* ordered CdSe$_{0.25}$S$_{0.75}$ (P$\bar{4}$3m), (210) facet: r2SCAN surface energy 0.69 J/m²
* Zn$_{4}$As$_{8}$O$_{7}$ (P3): r²SCAN+rVV10 net magnetic moment 0.00 μB per atom
* CdHfN2 (R-3m): r²SCAN+rVV10 density 10.54 g/cm³, cohesive energy 5.43 eV/atom
* TiMo3N4 (Fmm2): r2SCAN shear modulus 221 GPa, Young's modulus 550 GPa
* ScTc2 (I4/mmm): r2SCAN product of λ and the phonons' mean square energy in r2SCAN 131 meV², logarithmic mean energy of the phonons that couple in r2SCAN 22.4 meV
* ScSe$_{2}$ (C2/m): HSE06 calculated least direct gap 2.03 eV
* Rb3Li4Mg4H5F10 (Cmmm): the Bethe-Salpeter equation (on r²SCAN's bands) binding energy of the lowest singlet exciton by the Bethe-Salpeter equation 1.474 eV, height of the lowest singlet exciton above the lowest triplet 1111.9 meV, best-polarised oscillator strength of the first bright exciton 20.2 per nm³, total oscillator strength of the first bright exciton 6.75 per nm³, separation of the lowest singlet from the first that isn't dark 0.000 meV, height of the first bright exciton above the lowest singlet 0.000 meV
* TlAgAlOF$_{5}$ (Imma): r²SCAN+rVV10 calculated band gap 0.84 eV
* ScHf$_{4}$GaSb$_{2}$ (I4/mcm): r²SCAN+rVV10 net magnetic moment 0.04 μB per atom
* NbRuSi (P$\bar{6}$2m): r2SCAN density 8.36 g/cm³, energy above competing phases 31 meV/atom, cohesive energy 6.50 eV/atom, states at Fermi level 0.79 per eV per atom
* Cu(BF$_{4}$)F (P2$_{1}$/c): HSE06, on the structure from r²SCAN+U+rVV10 electronic permittivity 2.00
* Sr$_{2}$RhCd (P2$_{1}$/m): r2SCAN net magnetic moment 0.00 μB per atom